Simulation summary

formula	space group	case	theory	remark	result
the reaction acac* → CH3C(O)CHC(CH2)O* + H* on Ni/Si-terminated NiSi(010) (axes b < a < c)	-	acac: acetylacetonate	harmonic transition-state theory on r2SCAN+rVV10//rev-vdW-DF2	the same calculation in rev-vdW-DF2 missed its lab check on barriers	log10 of the rate constant of the forward reaction in s⁻¹ at 200 °C 1.7; log10 of the rate constant of the forward reaction in s⁻¹ at 300 °C 3.6; log10 of the rate constant of the forward reaction in s⁻¹ at 400 °C 5.0; log10 of the reverse reaction rate per site in s⁻¹ at unit coverages and 300 °C 1.9
amorphous InGaZnO4	-	H atom (of a hydroxyl; nearest O at 0.975 and 1.80 Å; its O has Zn at 2.10 Å (which has 5 O), In at 2.12 Å (6 O), In at 2.25 Å (6 O)) at interstitial H (charge -1; as a hydroxyl; nearest metals Zn at 2.1 Å, Ga at 2.4 Å, In at 2.5 Å, Zn at 2.6 Å and Zn at 2.7 Å)	LAK on r2SCAN geometries	such values missed their lab check, which had only other elements; a learned potential made the glass; metals trap two of the electrons, and in HSE06 such forms are almost never as stable as charge +1; includes a lasting rearrangement of the glass	C_Q(²H) 0.246 MHz; quadrupolar asymmetry parameter ηQ 0.11
acetylacetone (enol) adsorbed on aminated monoclinic HfO2(001), with 3.8 bridging NH2 and 3.8 bridging OH per nm²	-	coverage 0.95 per nm², reacted: split into C5H7O2 (on Hf) and H (on N), 1 O-H bond opened	HSE06-D3//r2SCAN+rVV10	not checked against measurements; the surface is metastable, as it has a lower form; other products may be lower	energy change on reactive adsorption of the gas-phase molecule (negative if exothermic) -1.80 eV
amorphous Al₂O₃ film surface with an areal OH density of 7.2/nm²	-	reaction Mo(CO)6 → Mo(CO)5* + CO at a full inhibitor layer of acetylacetone (enol) (bound by Hacac + OH* → C5H7O2* + H2O; 3.6 per nm²), 1.11 nm² supercell	r2SCAN+rVV10	not checked against measurements; a surface atom is drawn up, over an unknown barrier; one patch of a glass that a learned potential made; the slab has a lower form	energy change of reaction from isolated reactants to adsorbed products 1.31 eV; net reaction energy with reactants and products at infinite separation 1.33 eV
SiO₂ (amorphous, ordinary density, from bond switching)	-	reaction Si-O + HF → Si-F + H-O of one molecule with one Si-O bond, attack at the Si of one SiO4 unit, 1.63 Å bond taken as typical, leaving O shared by 2 Si with a bridging angle of 130°	transition-state theory on r2SCAN+rVV10	not checked against measurements; the glass is a bond-switching model; no tunnelling or back reaction	base-10 logarithm of the ZPE-inclusive rate prefactor in s⁻¹ at 25 °C 13.3; log10(k/s⁻¹) at 400 °C, with the molecule already next to the bond 1.0; log10 of the number of reactions per bond per second at 400 °C when equilibrated with the gas at 1 bar -2.1; base-10 logarithm of the ZPE-inclusive rate prefactor in s⁻¹ at 400 °C 12.5; log10(k/s⁻¹) at 900 °C, with the molecule already next to the bond 5.7; log10 of the number of reactions per bond per second at 900 °C when equilibrated with the gas at 1 bar 1.2
amorphous Zn2SiO4	-	reaction Si-O + HF → Si-F + H-O of one molecule with one Si-O bond, at one 1.63 Å bond picked as typical, with the attacked Si bonded to 4 O, and the leaving O to 1 Si and 2 Zn at angles of 122° and 129° to the bond	r2SCAN on r2SCAN+rVV10 geometries	barely checked against measurements; a learned potential made the glass; other bonds change too; probably about 0.2 eV too low, to judge by coupled cluster on molecules; the search is unsure in glasses with a metal; the molecule is no longer intact at the start; a higher saddle may lie on the way	barrier to reaction from the molecule's energetically most favourable state beside the bond 0.10 eV
Si₂₈B₆P₄O₇₅ model of BPSG with three B and two P for every 14 Si	-	reaction Si-O + NH3 → Si-NH2 + H-O of one molecule with one Si-O bond, attack at the Si of one SiO4 unit, 1.64 Å bond taken as typical, leaving O shared by 2 Si with a bridging angle of 128°	r2SCAN+rVV10	not checked against measurements; the glass is a bond-switching model; other bonds change too	initial-state energy (molecule next to the bond) referenced to the free gas and the bare glass -0.96 eV
the gas-phase reaction HCOOH → H2O + CO	-	-	r2SCAN+rVV10//PBE0-D3(BJ)	not checked against measurements	ΔHr(T = 298 K) 67.1 kJ/mol
hexagonal Ru (ruthenium)	#194	B atoms dispersed at random in the lattice interstices, N_defects/N_sites = 6.2/100	LDA on PBEsol geometries	-	N(EF) 0.78 states/(eV atom)
diamond cubic silicon	-	substitutional palladium, spin-1/2 center with charge -1 and roughly C1 symmetry	DD-PBE0 on HSE06 geometries	not the lowest state that a search found; the ground state is unsure	spin population summed over all Pd atoms 0.20 electrons; spin population summed over all Si atoms 0.80 electrons
formation of SiH(CH₂)(CH₃)₂ and H₂ from SiH(CH₃)₃ and a free H atom via gas-phase abstraction	-	-	PBE0-D3(BJ)//ωB97X-D3(BJ)	the same calculation in ωB97M-V missed its lab check on activation energies	enthalpy barrier at 298 K with respect to the free reactants on the doublet potential energy surface 24.5 kJ/mol
amorphous In-Ga-O with In:Ga = 2:1	-	H atom (neighbours In at 1.88 Å (which has 5 O), In at 1.93 Å (5 O); nearest O at 2.80 and 2.83 Å) at an O vacancy holding one H (charge 0; as H on metal; the missing O was bonded to 2 In and 1 Ga; nearest metals In at 1.9 Å, In at 2.0 Å, Ga at 2.7 Å, In at 3.4 Å and In at 3.6 Å)	r2SCAN meta-GGA	a learned potential made the glass; it may ionize in a larger cell; this form is never the stable one in HSE06	atomic s spin population ρs in the PAW sphere 0.006 electrons